Calculations on Zr2Ir3Ni3 [Pmmm] with PBEsol+DMFT yield a largest persistent d-electron local moment in the paramagnet of 0.151 μB, a max. d-shell μ_inst of 1.043 μB and a quasiparticle mass enhancement of 1.322.
With PBEsol+DMFT, we obtain for Fe3Ni3C2 [P321] (1 + 1 superlattice) a largest persistent d-electron local moment in the paramagnet of 1.082 μB, a max. d-shell μ_inst of 2.038 μB and a quasiparticle mass enhancement of 2.320.
With PBEsol+DMFT, we obtain for WC-type molybdenum monophosphide a largest persistent d-electron local moment in the paramagnet of 0.074 μB, a max. d-shell μ_inst of 1.716 μB and a quasiparticle mass enhancement of 1.091.
With PBEsol+DMFT, we obtain for AlPtCoTi [Pmma] a largest persistent d-electron local moment in the paramagnet of 0.199 μB, a max. d-shell μ_inst of 1.602 μB and a quasiparticle mass enhancement of 1.248.
Calculations on RuIrO4 [P2_1] (superlattice period 2 + 2) with PBEsol+DMFT yield a largest persistent d-electron local moment in the paramagnet of 0.419 μB, a max. d-shell μ_inst of 1.595 μB and a quasiparticle mass enhancement of 1.236.
Calculations on Cu4PbCaO6 [P2_1/m] (superlattice period 2 + 2) with PBEsol+DMFT yield a largest persistent d-electron local moment in the paramagnet of 0.827 μB and a max. d-shell μ_inst of 0.939 μB.
Calculations on TiTa [Pm-3m] (superlattice period 1 + 1) with PBEsol+DMFT yield a largest persistent d-electron local moment in the paramagnet of 0.286 μB, a max. d-shell μ_inst of 1.643 μB and a quasiparticle mass enhancement of 1.142.
With PBEsol+DMFT, we obtain for δ′-Ti2N [I41/amd] a largest persistent d-electron local moment in the paramagnet of 0.041 μB, a max. d-shell μ_inst of 1.558 μB and a quasiparticle mass enhancement of 1.197.